Computed values

Ga$_7$CCl$_{12}$ [R-3], at p = 8 GPa by DFT-PBE -> density of states within about 0.4 eV of the Fermi energy 0.170 states/eV per atom
Se2 Ta1 Te2 Y1 [No. 187] by optB88-vdW -> density of states within about 0.4 eV of the Fermi energy 0.853 states/eV per atom
TaWMo$_2$Si$_8$ [Cmm2], at p = 3 GPa by DFT-PBEsol -> density of states within about 0.4 eV of the Fermi energy 0.235 states/eV per atom
Al8C3N4 [R-3m], at 2.5 GPa by DFT-PBE -> density of states within about 0.4 eV of the Fermi energy 0.095 states/eV per atom
LaMnSi [P4/nmm], without spin polarization by DFT-r2SCAN -> density of states within about 0.4 eV of the Fermi energy 1.210 states/eV per atom
Ti$_3$Mo$_5$N$_8$ [Pmm2] by r²SCAN+rVV10 -> density of states within about 0.4 eV of the Fermi energy 0.304 states/eV per atom
Sb [P6$_3$/mmc] by PBE+D3(BJ) (remark: doubtful) -> density of states within about 0.4 eV of the Fermi energy 0.455 states/eV per atom
TiMo$_2$NbS$_8$ [P3m1], under uniaxial strain of -1% in the [1-100] direction by DFT (LDA) -> density of states within about 0.4 eV of the Fermi energy 0.303 states/eV per atom